Sr2ZrPbO6 (Fm-3m)
functional: PBE
electron band mass: 0.38 m0

tetragonal YOCl (P4/nmm, no. 129), +3% biaxial strain parallel to (001)
functional: PBEsol
(001) out-of-plane strain: -3.614 %

Ba3SO6, isolated sheet
functional: PBE0@PBE
EA: 0.80 eV

CuAl2 (I4/mmm, no. 139)
functional: PET-OMat-S (machine-learned potential)
formation enthalpy: -0.10 eV/atom
experiment: CuAl2 (θ, I4/mcm): formation enthalpy -40.2 kJ/mol

HfZr (P-6m2), +3% biaxial strain in the (0001) plane
functional: PET-OMat-S (machine-learned potential)
E(ε) − E(0): 23.09 meV per atom
direction-averaged in-plane stress σ_ip (positive for tension): 5.158 GPa

rock-salt AgF (Fm-3m), -0.5% biaxial strain in the (110) plane
functional: LDA
calculated bandgap energy: 0.00 eV
experiment: unstrained AgF (Fm-3m): band gap 2.8 eV

NaSr2OsS6 (Fm-3m, no. 225), at 3 gigapascals
functional: PBE
density of electronic states g(E) within roughly 0.2 eV on either side of the Fermi level: 0.888 states/eV per atom

Mo5B2Si (T2), +1.2% biaxial strain parallel to (001)
functional: r2SCAN
density of electronic states g(E) within roughly 0.4 eV on either side of the Fermi level: 0.597 states/eV per atom
E(ε) − E(0): 5.735 meV per atom
direction-averaged in-plane stress σ_ip (positive for tension): 5.693 GPa

Al4SnSiO10 (Amm2, no. 38)
functional: PBEsol
calculated bandgap energy: 3.72 eV

cubic CsLiMoO4
functional: r2SCAN
G_Hill: 13.74 GPa
E_VRH: 36.64 GPa
elastic stiffness coefficient c11: 47.07 GPa
elastic stiffness coefficient c12: 31.42 GPa
elastic stiffness coefficient c44: 20.02 GPa

GaAl (R-3m)
functional: PBEsol
density of electronic states g(E) within roughly 0.2 eV on either side of the Fermi level: 0.399 states/eV per atom

SbFeCTe (Pmn21, no. 31)
functional: PBEsol
formation enthalpy: 0.71 eV/atom

SnSc2Te4, isolated sheet
functional: PBEsol
nearest-neighbor distance averaged over all atoms: 2.930 Å
thickness t measured between outermost atomic centres: 10.57 Å
lattice constant a: 4.181 Å
average Sc-site bond length (6 nearest neighbors): 2.935 Å

Al5Co2MnPtIr (Pm, no. 6)
functional: PET-OMat-S (machine-learned potential)
cell volume per atom: 12.8 Å³ per atom

ordered Ta0.5Nb0.5P (Imm2, no. 44), under uniaxial strain of -0.5% in the [010] direction
functional: PBEsol
remark: without LO-TO splitting
maximum zone-center phonon frequency (no LO-TO splitting): 400 1/cm

Ga2AlP3 (P3m1, no. 156)
functional: PBE
G_Hill: 49.72 GPa
E_VRH: 123.1 GPa
elastic stiffness coefficient c11: 153.4 GPa
elastic stiffness coefficient c12: 45.69 GPa
elastic stiffness coefficient c13: 36.19 GPa